Computed values

The (100) surface of Rb2MgHF3 in Immm (10.1 Å film) was studied in HISS+SOC, where its calculated smallest direct gap equals 5.103 eV.